Simulation summary

With mTASK, we obtain for a sheet of WSTe (Pm, no. 6) (2 layers) a CBM depth below vacuum of 3.35 eV.
Calculations on a sheet of SrGe2As2 (R-3m) (3 layers) with r2SCAN+rVV10 yield a CBM depth below vacuum of 3.98 eV.
With vdW-DF-C09, we obtain for a (001) slab of yttrium hafnium oxide (Y2HfO5) (Cmcm, no. 63) (10.8 Å film) a CBM depth below vacuum of 1.07 eV.
With HISS, we obtain for a (100) slab of francium tin iodide (Fr2SnI4) (I4/mmm, no. 139) (9.2 Å film) a CBM depth below vacuum of 3.32 eV.
Calculations on a sheet of InSb3STe5 (Cm) (2 layers) with r2SCAN+D3(BJ) (remark: doubtful) yield a CBM depth below vacuum of 4.69 eV.
With HSEsol, we obtain for a (010)-oriented ordered Hg0.4Zn0.6Te surface (Cm, no. 8) (8.8 Å film) a CBM depth below vacuum of 3.71 eV.
With DFT (PBEsol), we obtain for a (010)-oriented Sr2GeO4 surface (Fddd, no. 70) (10.4 Å film) a CBM depth below vacuum of 2.47 eV.
With r2SCAN meta-GGA, we obtain for a (110) slab of cesium potassium iridium fluoride (Cs2KIrF6) (Fm-3m, no. 225) (6.4 Å film) a CBM depth below vacuum of 1.16 eV.